Computed values

According to r2SCAN+D3(BJ)-ATM, Ga3Al2P5 [Imm2] (remark: doubtful: it includes the strain energy of another functional's geometry) has a formation energy of -0.60 eV/atom. At the r²SCAN level, ScZr4In(010) [Cmmm, No. 65] (d_slab = 21.2 Å) shows a mean distance to the nearest neighbour of 3.097 Å, a distance between the film's outermost nuclei of 18.93 Å and a shortest distance between two atoms of 3.096 Å. According to HSEsol, an atomically thin sheet of InSnTe [R-3m, No. 166] (N = 2 layers) has an electron affinity of 4.47 eV. At the r²SCAN level, Ta2NbW3 [C2/m, No. 12] shows a density of states within about 0.4 eV of the Fermi level of 0.711 states/eV per atom. At the r²SCAN level, a (010)-oriented film of AgAuCuSn (thickness t ≈ 9 Å (ordered-cell indices), Pd substitution at the outermost Ag sites) shows a work function of 4.65 eV. According to GGA-PBEsol, KP(100) [P212121, No. 19] (d_slab = 15.0 Å) has an ionization energy of 2.53 eV. According to HSE, Ta2Mo [C2/m, No. 12] has a density of states within about 0.4 eV of the Fermi level of 0.670 states/eV per atom. According to HSE, the (110) surface of VWPd4 [P4/mmm] (7.7 Å film) has a density of states within about 0.2 eV of the Fermi level of 0.621 states/eV per atom.